{"formula": "2H-ZnSe", "case": "(10-10) in-plane biaxial strain of -1.5%", "observed": "unstrained ZnSe (wurtzite, P63mc): band gap 2.8 eV", "xc": "DFT-r2SCAN", "calculated Eg (direct) [eV]": 1.965}
{"formula": "InPS3Se", "sg": "P1", "xc": "DFT-r2SCAN", "calculated Eg (direct) [eV]": 2.640}
{"formula": "Al1 In1 Mn1", "sg": "P4_2/mmc", "xc": "SevenNet-l3i5 (machine-learned potential)", "remark": "not the ground state", "atomic volume [A^3/atom]": 18.7}
{"formula": "Hf3Fe2Ni", "sg": "P4/mmm", "case": "+2% uniaxial strain along [100]", "xc": "OFR2", "atomic volume [A^3/atom]": 15.2}
{"formula": "Ti2ZnN MAX phase", "case": "(0001) in-plane biaxial strain of +2%", "xc": "DFT-r2SCAN", "density of states N(E) averaged over approximately EF ± 0.2 eV [states/eV per atom]": 0.433, "total energy per atom referenced to zero strain [meV per atom]": 11.18, "mean in-plane stress σ∥ (positive = tensile) [GPa]": 6.871}
{"formula": "Sc2SnSe", "sg": "R-3m", "xc": "optB88-vdW", "remark": "doubtful: it relaxed to a cell whose proportions differ from the given one's by over 8%", "atomic volume [A^3/atom]": 23.2}
{"formula": "Br6 Ti1 Tl2", "sg": "C2/m", "xc": "DFT-PBEsol", "directionally averaged hole effective mass (harmonic mean) [m0]": 1.233}
{"formula": "Hf1 Mo1 S6 Ta1", "sg": "P3m1", "xc": "rVV10", "bulk modulus K [GPa]": 52}